ZrFeNi6 (space group P4/mmm, no. 123) by r2SCAN → crystallographic density Dx 8.741 g/cc, mean distance to the closest neighbouring atom 2.498 Å, lattice parameter a 5.137 Å, length of lattice vector c 3.594 Å, ⟨d⟩ from the Fe site to its 12 NNs 2.520 Å
Hg2SSe (space group Pmmn) by r2SCAN+rVV10 (remark: doubtful) → DOS within ~0.2 eV of EF 0.418 states/eV per atom
antifluorite Mg2Ge (space group Fm-3m) by r2SCAN → lattice parameter a 6.354 Å, crystallographic density Dx 3.139 g/cc, mean distance to the closest neighbouring atom 2.752 Å, d_min(Mg–any atom) 2.752 Å [measured: a = 6.38 Å (antifluorite, 298 K), density = 3.08 g/cm³ (antifluorite)]
SrCaSc4O8 (space group Amm2, no. 38) by MS-PBEl (remark: doubtful: it includes the strain energy of another functional's geometry) → formation energy per atom -3.3 eV/atom
Ba2Zn2PBiO (space group Cm, no. 8) by sX-LDA → computed electronic band gap 0.4 eV
Sr2CaPBi (space group P4/mmm, no. 123), at a pressure of 3 GPa by PBEsol → atomic volume 32 Å³ per atom
C14H10Br2 (space group P21/c, no. 14) by rVV10 → harmonic mean of the directional hole effective masses 4.607 m_e
Fe4Ge (space group I4/m, no. 87), spiral order, spins rotating in 120° steps by PBEsol → total magnetic moment per atom 0.0 Bohr magnetons per atom
Sb2Si3S9 (space group P63/m, no. 176), biaxially strained by -2% in the (0001) plane by HSE06+D3(BJ) → computed direct band gap 2.859 eV
TaW3Cu2 (space group Cmmm) by HISS → computed electronic band gap 0.0 eV
Ni6GaAl5 (space group Cmmm) by PBEsol (remark: without LO-TO splitting) → highest phonon wavenumber at q = 0 (without LO–TO splitting) 371 1/cm
Cu3Ag (space group Pmmn) by r2SCAN+SOC (remark: doubtful: it includes the strain energy of another functional's geometry) → formation energy per atom 0.1 eV/atom